Computed values

1. α-cristobalite SiO2(101) surface with 4.9 NH2/nm², band of the N-H stretch of weakly hydrogen-bonded NH bonded to two Si (one mode per cell) at the reacting site after the step N-H* + SiMe3(NMe2) → N-SiMe3* + HNMe2, 1.6 nm² cell: r²SCAN+rVV10 (remark: such values missed their lab check in r2SCAN+rVV10; one of several forms of this termination; the product may have lower forms; rough for a hydrogen-bonded group) anharmonic vibrational frequency in the Morse approximation 3232 cm^-1
2. β-Si3N4(0001) with 6.0 NH2 and 6.0 NH per nm², band of the N-H stretch of weakly hydrogen-bonded NH bonded to Hf and Si (one mode per cell) at the reacting site after the step N-H* + Hf(NEtMe)4 → N-Hf(NEtMe)3* + HNEtMe, 1.5 nm² cell: r²SCAN+rVV10 (remark: such values missed their lab check in r2SCAN+rVV10; the product may have lower forms; rough for a hydrogen-bonded group) anharmonic vibrational frequency in the Morse approximation 3353 cm^-1